Computed values

When K2SnO3 (Pnma) (gap: HSE06, wavelength: 589, thickness: 500) is calculated with an independent-particle absorption spectrum (r2SCAN, shifted to HSE06's gap), the computed optical absorption edge minus bandgap is 0.15 eV, the n(589 nm) is 1.75 and the optical anisotropy Δn (589 nm) is 0.039.
We ran r2SCAN on Au5 Ge5 Li1 Mg4 (P63mc) and found that its V/N is 19.4 Å³/atom.